DFT results

1. (10-11)-oriented BaCu2Pd3 surface (P6/mmm, no. 191), BaPd2 termination above Cu: r²SCAN work function 3.21 eV